{"formula": "O3≡Si• dangling bond near the SiO2/Si0.75Ge0.25(001) interface, with the Si0.75Ge0.25 pseudomorphically strained to Si", "case": "3.6 Å into the amorphous SiO2 from interface 2, total charge 0, reaction: Si• + NH3 → Si-NH2 + H", "xc": "r2SCAN meta-GGA", "remark": "one path at one site in one model; the bonds that change differ from those named; an end point may not be fully relaxed; not checked against measurements", "transition-state energy relative to the isolated neutral dangling bond and gas-phase NH3 [eV]": -0.12}
{"formula": "threefold-coordinated Si atom with one dangling bond and three C neighbours, near the interface between Al2O3 and 4H-SiC(0001)", "case": "0.8 Å into the 4H-SiC from interface 1, the Si face, (0001), of 4H-SiC against Al2O3, total charge 0, reaction: Si• + NH3 → Si-NH2 + H", "xc": "HSE06 hybrid DFT", "remark": "one path at one site in one model; an end point may not be fully relaxed; more than one step, with one saddle converged; not checked against measurements", "transition-state energy relative to the isolated neutral dangling bond and gas-phase NH3 [eV]": 1.12}